First-principles data

| Formula | Symmetry | System | Method | Remark | Stored energy E_stored of the displacement damage after structural relaxation [eV] |
|---|---|---|---|---|---|
| SiGe | F4̄3m | Ge primary knock-on atom (PKA), 144-atom simulation box at 0 K, individual trajectory at recoil energy 17.2 eV, 4 bonded Si neighbours, impulse along [-0.08 -1 -0.75] at 33° to the direction towards one of them, Ge atom 3.9 Å forward along the recoil axis and 0.6 Å off it | HSE06 on r2SCAN geometries | not checked against measurements | 3.02 |
| Si₃N₄ | - | N primary knock-on atom (PKA), beta-Si₃N₄ lattice, 182 atoms, 0 K, site with 3 Si nearest neighbours and on no triad axis, knock-on direction ca. 3° off [112̄0], at 60° to an outgoing bond vector, extrapolating to pass 1.4 Å from an N site after 2.5 Å, single run at recoil energy 24.8 eV | PBEsol on r2SCAN geometries | not checked against measurements | 9.28 |